{"formula": "MnPt5Bi", "sg": "P4/mmm", "xc": "DFT-r2SCAN", "nearest-neighbour bond length d(Mn–Pt) [Å]": 2.76, "smallest platinum–platinum separation d_min [Å]": 2.76, "nearest-neighbour bond length d(Pt–Bi) [Å]": 2.83}
{"formula": "BaNi4Sn12", "sg": "Im-3", "xc": "DFT-r2SCAN", "nearest-neighbour bond length d(Ni–Sn) [Å]": 2.57, "nearest-neighbour bond length d(Ba–Sn) [Å]": 3.53}
{"formula": "Y2CoNi3As4", "sg": "P-4m2", "xc": "DFT-r2SCAN", "nearest-neighbour bond length d(Ni–As) [Å]": 2.32, "nearest-neighbour bond length d(Co–As) [Å]": 2.41, "nearest-neighbour bond length d(Y–As) [Å]": 3.09}
{"formula": "Mn6Rh5Pt", "sg": "Cmmm", "xc": "DFT-r2SCAN", "nearest-neighbour bond length d(Mn–Rh) [Å]": 2.62, "nearest-neighbour bond length d(Mn–Pt) [Å]": 2.65}
{"formula": "BaGdAuSe2S", "sg": "Cmcm", "xc": "r2SCAN+rVV10", "nearest-neighbour bond length d(Au–S) [Å]": 2.56, "nearest-neighbour bond length d(Au–Se) [Å]": 2.59, "nearest-neighbour bond length d(Gd–S) [Å]": 2.81, "nearest-neighbour bond length d(Ba–S) [Å]": 3.15}
{"formula": "Y2Rh3PtSi4", "sg": "P-4m2", "xc": "DFT-r2SCAN", "nearest-neighbour bond length d(Rh–Si) [Å]": 2.35, "nearest-neighbour bond length d(Pt–Si) [Å]": 2.45, "nearest-neighbour bond length d(Y–Rh) [Å]": 3.10}
{"formula": "La2CuAsS5", "sg": "Cmc2_1", "xc": "DFT-r2SCAN", "nearest-neighbour bond length d(Cu–S) [Å]": 2.26, "nearest-neighbour bond length d(As–S) [Å]": 2.45, "nearest-neighbour bond length d(La–S) [Å]": 2.92}
{"formula": "Sr3ZnSb2O9", "sg": "P-3m1", "xc": "DFT-r2SCAN", "nearest-neighbour bond length d(Sb–O) [Å]": 1.93, "nearest-neighbour bond length d(Zn–O) [Å]": 2.06, "nearest-neighbour bond length d(Sr–O) [Å]": 2.77}